Computed values

dissociative electron ionisation of an isolated PtF6 molecule giving neutral PtF5, F⁺ and 2 outgoing electrons by PBE0-D3(BJ)//ωB97X-D3(BJ) (remark: not checked against measurements) → minimum energy thermochemically required for the reaction at 0 K 19.61 eV
gas-phase dissociative electron attachment e⁻ + Mg(OH)(OEt) → Mg(OH) + OEt⁻ by r²SCAN-D4//ωB97X-D3(BJ) (remark: not checked against measurements) → minimum energy thermochemically required for the reaction at 0 K 2.24 eV
the gas-phase dissociative ionization e⁻ + PH2(NHMe) → PH2 + NHMe⁺ (rearranged) + 2 e⁻ by PBE0-D3(BJ)//ωB97X-D3(BJ) (remark: not checked against measurements) → minimum energy thermochemically required for the reaction at 0 K 9.03 eV
gas-phase dissociative ionization e⁻ + GaCl2(SMe) → GaCl(SMe)⁺ + Cl + 2 e⁻ by PBE0-D3(BJ)//ωB97X-D3(BJ) (remark: not checked against measurements) → minimum energy thermochemically required for the reaction at 0 K 11.56 eV